DFT results

- Ga on Si's site near the interface of amorphous SiO2 on amorphous InGaZnO4, 5.7 Å into the amorphous SiO2 from interface 1, at a site bonded to 4 O: HSE06 (remark: one site in one model; this method missed its lab check) vertical level above valence band of amorphous InGaZnO4 (charge 0 to -1) 2.53 eV, relaxation energy after the vertical transition (charge 0 to -1) 1.82 eV, mass-weighted displacement ΔQ between the charge states (0/-1) 5.1 amu^½ Å